1. zinc-blende Si₀.₅Ge₀.₅, vacancy-vacancy pair (V_Si–V_Ge), ordered alloy, lowest-energy configuration for each charge state: DD-r2SCAN (remark: the spin is unsure; not checked against measurements) lowest principal value of the elastic dipole (positive if it expands the crystal) (charge -2, Fermi level at the valence band top) -16.1 eV, middle principal value of the elastic dipole (positive if it expands the crystal) (charge -2, Fermi level at the valence band top) -16.1 eV, highest principal value of the elastic dipole (positive if it expands the crystal) (charge -2, Fermi level at the valence band top) -9.5 eV
2. aqueous cleavage of the Ge-N bond of Ge(OH)3-NHGeH3 (a cluster model of germanium oxynitride) by HF2⁻, explicit solvation by 3 further H2O, 1 mol dm⁻³ etchant, by an associative mechanism: LC-ωPBE-D3(BJ)/SMD//B3LYP-D4 (remark: this method missed its lab check) Gibbs energy barrier at 25 °C (largest rise from the reactants or any minimum reached first) 39.7 kJ/mol, log10 of the Eyring rate per bond in s⁻¹ (25 °C, 1 mol/L of etchant) 5.8
3. solution-phase Si-Si bond oxidation of Si(OH)₃-SiH₃ (Si cluster model, oxidizer: H₂O₂, solvent: water), reactants plus 3 explicit H2O, etchant conc. 1 M, multistep oxidative route: PBE0-D3(BJ)/SMD//B3LYP-D4 (remark: this method missed its lab check; the change with temperature is unreliable) log10 of the Eyring rate per bond in s⁻¹ (80 °C, 1 mol/L of etchant) -2.0
4. gas-phase formation of SiF₃N(CH₃)₂ and SiH₃F from SiF₄ and SiH₃N(CH₃)₂ via ligand exchange: transition-state theory with Eckart tunneling on ωB97M-V//ωB97X-D3(BJ) (remark: not checked against measurements) log10 of the reaction probability per collision (100 °C, high-pressure limit) -10.9, log10 of the reaction probability per collision (200 °C, high-pressure limit) -9.9, log10 of the reaction probability per collision (300 °C, high-pressure limit) -9.2, log10 of the reaction probability per collision (400 °C, high-pressure limit) -8.7
5. monoclinic P21/c Hf₀.₅Zr₀.₅O₂ with 6.25% cation-site Ca doping and 3.12% of O sites vacant for charge compensation, epitaxially strained to the (111) plane of the polar phase at +2% biaxial strain, in its own lowest-energy orientation, single Hf₁₅Zr₁₅Ca₂O₆₂ SQS: HSE06 on r2SCAN+rVV10 geometries (remark: not checked against measurements) theoretical band gap (counting any defect levels) 5.25 eV
6. 4-atom Ni cluster on bare β-Mo₂N(001), energetically best arrangement flat on the substrate: DFT (PBEsol) shortest Ni-Ni distance within the cluster 2.42 Å, shortest distance to a surface N atom 1.87 Å, net Bader charge on the cluster -0.62 e, net Hirshfeld spin moment on the cluster 0.0 μB, adhesion energy against the free cluster frozen in this shape (positive if bound) 11.23 eV
7. Ge(100)-(2×1):H,OH (one of each per dimer, OH at the same end of every dimer in a row), band of the antisymmetric N-C stretch of CH3 bonded to N (mixed with the skeletal bend at Hf bonded to three N and O; 3 modes per cell) at the reacting site after the step O-H* + Hf(NMe2)4 → O-Hf(NMe2)3* + HNMe2, 1.3 nm² supercell: DFT (PBEsol) (remark: the product may have lower forms) mean length of the stretching bonds 1.448 Å
8. parallel-aligned InSe homobilayer with AbbA-BccB stacking order, stacking order: bottom → top, anions: uppercase, doping: symmetric dual gate, carrier temperature: 300 K, geometry: fixed: rev-vdW-DF2 with spin-orbit coupling (remark: not checked against measurements) share of the carriers on layer 1 from the bottom with 3×10¹³ holes per cm² 0.50, share of the carriers on layer 2 from the bottom with 3×10¹³ holes per cm² 0.50, share of the carriers on layer 1 from the bottom with 1×10¹³ holes per cm² 0.50, share of the carriers on layer 2 from the bottom with 1×10¹³ holes per cm² 0.50, share of the carriers on layer 1 from the bottom with 0.3×10¹³ holes per cm² 0.50, share of the carriers on layer 2 from the bottom with 0.3×10¹³ holes per cm² 0.50